Calculated properties

Crystal; Symmetry; Theory; Result
orthorhombic CaGa₄S₇; Pmn2₁, orthorhombic; r2SCAN; "bulk over shear modulus 1.32; longitudinal sound speed 3.83 km/s; transverse sound speed 2.35 km/s; mean sound speed 2.59 km/s; Debye temperature 268 K; minimum lattice thermal conductivity 0.57 W/(m K)"
orthorhombic Pt₅RuTi₂; Pbam, orthorhombic; r2SCAN; "elastic constant (C11) 462 GPa; elastic constant (C12) 133 GPa; elastic constant (C13) 195 GPa; elastic constant (C22) 460 GPa; elastic constant (C23) 193 GPa; elastic constant (C33) 403 GPa"
trigonal AlPSi; P3m1, trigonal; r2SCAN; "mean Bader charge (Al) 2.15 e; mean Bader charge (Si) -0.03 e; mean Bader charge (P) -2.12 e"
monoclinic Ca₂La₃Rh₂; C2/m, monoclinic; r2SCAN; volume 30.5 Å³ per atom
monoclinic Ge₂La₂Pd; C2/m, monoclinic; r2SCAN; "states at the Fermi level per eV per atom of its element (La 5d) 0.61; states at the Fermi level per eV per atom of its element (La 4f) 0.050; states at the Fermi level per eV per atom of its element (Pd 4d) 0.13; states at the Fermi level per eV per atom of its element (Ge 4s) 0.012; states at the Fermi level per eV per atom of its element (Ge 4p) 0.17"
cubic FeGaIrTi; F4̄3m, cubic; r2SCAN; formation energy -0.60 eV per atom
hexagonal In₃RhSn₂Y₃; P6̄2m, hexagonal; r2SCAN; volume 24.0 Å³ per atom
WTe2I; Pmmn; r²SCAN+rVV10; "mean Bader basin volume (W) 16.1 Å³; mean Bader basin volume (Te) 31.4 Å³; mean Bader basin volume (I) 40.1 Å³"
triclinic EuF₈O₂V₂; P1̄, triclinic; r²SCAN+rVV10; "electrons per atom (filled shells, Eu 5d) 0.7; band centre from the Fermi level (filled shells, Eu 5d) -6.41 eV; electrons per atom (filled shells, Eu 4f) 6.5; band centre from the Fermi level (filled shells, Eu 4f) -0.77 eV; electrons per atom (filled shells, V 3d) 2.8; band centre from the Fermi level (filled shells, V 3d) -5.71 eV"
AgAuGa2Se4; I-4; r²SCAN+rVV10 shifted to the HSE06 gap; "refractive index at long wavelengths 2.96; electronic permittivity 8.77; refractive index at 589 nm 3.17; birefringence at long wavelengths 0.020; birefringence at 589 nm 0.178; onset of direct absorption at 1 per μm 0.91 eV"
monoclinic CrO₁₂P₃Ti₂; C2/c, monoclinic; r²SCAN+U; volume 12.4 Å³ per atom
monoclinic C₅H₅BO₄; P2₁/c, monoclinic; r²SCAN+rVV10; "energy above hull 308 meV/atom; cohesive energy 5.20 eV/atom; density 1.66 g/cm³"